Calculated properties

Within MACE-MPA-0 (machine-learned potential), the Co-Pt compound Co8Pt (space group I4/mmm) (cell parameters taken from Co8Ni) is found to have a bulk modulus of 306 GPa.

A 2D sheet of CuCl2 (cupric chloride) (uniaxially strained in-plane by +2.4%, normal to a shortest lattice vector, remaining dimensions unchanged) was studied in DFT (PBEsol) (remark: doubtful: a missing or small moment may come from starting with too little spin, or none), where its density of states within about 0.2 eV of the Fermi level equals 1.053 states/eV per atom.

NbAg3SeTe3 (space group Ima2) was studied in MACE-MPA-0 (machine-learned potential), where its volume equals 33 Å³/atom.

Within DFT (r2SCAN), Au2CuTiTe4 (gold copper titanium telluride) (space group I-42m) is found to have a density of 7.240 g/cm³, a mean distance to the nearest neighbour of 2.617 Å, a lattice constant a of 6.154 Å, a lattice constant c of 12.30 Å and a mean distance from the Ti site to its 4 nearest neighbours of 2.634 Å.

the Rh-Pd compound RhPd3 (space group Pmmn) was studied in DFT (r2SCAN) (remark: doubtful), where its shear modulus (Hill average) equals 63.75 GPa, its Young's modulus (Hill average) equals 172.6 GPa, its Poisson's ratio (Hill average) equals 0.354, its longitudinal speed of sound in a polycrystal equals 4.883 km/s, its transverse speed of sound in a polycrystal equals 2.323 km/s and its elastic Debye temperature equals 316.6 K.

Ti3Ge (titanium germanide) (space group Pm-3n) was studied in hybrid DFT (HSE06), where its density of states within about 0.2 eV of the Fermi level equals 0.975 states/eV per atom.

Sc5Fe4Pd (space group P4/mmm) was studied in DFT (PBEsol), where its energy of formation equals -0.2 eV/atom.

Within r²SCAN+D3(BJ), C26H12Br4FeO2S12 (space group C2/c) (+2% biaxial strain parallel to (001)) is found to have a longest distance from H to its first shell of neighbours of 1.083 Å.

Within DFT (r2SCAN), Hf2SiNi4Ge4 (space group Immm) is found to have a density of 9.305 g/cm³, a mean distance to the nearest neighbour of 2.475 Å, a lattice constant a of 3.874 Å, a lattice constant b of 6.593 Å, a lattice constant c of 12.72 Å and a mean distance from the Si site to its 6 nearest neighbours of 2.709 Å.

Sr2FeNbO6 (strontium iron niobate) (space group Fm-3m) was studied in LAK, where its net moment equals 0.5 μB/atom.

Within PBEsol+DMFT, Co2Al3 (space group P-3m1) is found to have a largest lasting moment of a d shell in the paramagnet of 0.169 μB, a largest instantaneous moment of a d shell of 1.332 μB and a mass enhancement of the quasiparticles of 1.335.

Within PET-MAD-S 1.6 (machine-learned potential), TaMo7 (space group Immm) is found to have a volume of 16 Å³/atom.

Cs2AuAs (cesium gold arsenide) (space group Cmcm) was studied in PBEsol+D3(BJ) (remark: doubtful: it includes the strain energy of another functional's geometry), where its energy of formation equals -0.5 eV/atom.

W2C (space group P-31m) was studied in MACE-MPA-0 (machine-learned potential), where its volume equals 13 Å³/atom.

In4Pt4Co4Zr3Hf (space group P-43m) (parallel spins) was studied in WC, where its net moment equals 0.3 μB/atom.

MgPb3Sn2Se6 (magnesium lead tin selenide) (space group P3m1) was studied in DFT (LDA) (remark: doubtful: it includes the strain energy of another functional's geometry), where its energy of formation equals -0.6 eV/atom.

Mo3Pt5 (space group Pbam) was studied in BEEF-vdW, where its energy of formation equals -0.2 eV/atom.

Mo6SnPb (space group Pm-3) (+1.5% biaxial strain in the (001) plane) was studied in DFT (LDA), where its density of states within about 0.2 eV of the Fermi level equals 0.592 states/eV per atom.

Within PET-OMat-S (machine-learned potential), the Mn-Pt compound Mn3Pt (space group Pm-3n) (remark: not the ground state) is found to have an energy of formation of -0.1 eV/atom.

Mn3Si (trimanganese silicide) (space group Pm-3n) was studied in hybrid DFT (HSE06) (remark: doubtful), where its bulk modulus equals 66 GPa.

HfFe2Pd9 (space group P4/mmm) (-1% biaxial strain in the (110) plane) was studied in DFT (r2SCAN), where its net moment equals 0.7 μB/atom.

C4H8N2O4 (space group C2/m) was studied in r²SCAN+D3(BJ) (remark: doubtful), where its hole mass (harmonic mean over directions) equals 5.354 m_e.

A sheet of TiS2 was studied in DFT (r2SCAN), where its lowest optical phonon at the zone centre (negative if imaginary) equals 131.4 cm⁻¹.

the Co-Ir compound CoIr3 (space group Pm-3m) (+1.2% biaxial strain parallel to (001)) was studied in SCAN+rVV10, where its volume equals 13 Å³/atom.

CaWS4 (calcium tungsten sulfide) (space group P2/c) was studied in DFT (r2SCAN), where its mean electron mass equals 1.11 m_e.

Within hybrid DFT (HSE06), TaNO (space group C2/m) (+0.8% biaxial strain parallel to (100)) is found to have a longest distance from O to its first shell of neighbours of 1.985 Å and a strain normal to the (100) plane of -0.825 %.

In5As3S3 (space group Pmm2) was studied in DFT (PBEsol) (remark: doubtful: the gap is so narrow that the bands may be inverted), where its mean electron mass equals 0.06 m_e.

C16H10O4S10 (space group P-1) (pressure: 2 GPa) was studied in r²SCAN+D3(BJ) (remark: without LO-TO splitting), where its top optical phonon equals 3202 cm-1.

Within r²SCAN0, GeH4 (germanium tetrahydride) (space group I-43m) is found to have a computed smallest direct gap of 8.592 eV and a median energy of the optical transitions of 10.31 eV.

YSc2O3 (yttrium scandium oxide) (space group P-3m1) was studied in MACE-MPA-0 (machine-learned potential) (remark: without LO-TO splitting), where its top optical phonon equals 368 cm-1.

SnSeO (space group P31) (-0.5% biaxial strain parallel to (0001)) was studied in DFT (r2SCAN), where its strain normal to the (0001) plane equals 0.336 %.

CBr3F3Ge (space group C2/m) (pressure: 3 GPa) was studied in HSE06+D3, where its computed smallest direct gap equals 4.658 eV and its hole mass (harmonic mean over directions) equals 1.559 m_e.